Calculated properties

crystal  space group  theory  K$_{0}$ [GPa]
Ti$_{5}$Cu  Cmmm  PET-OMat-S (machine-learned potential)  103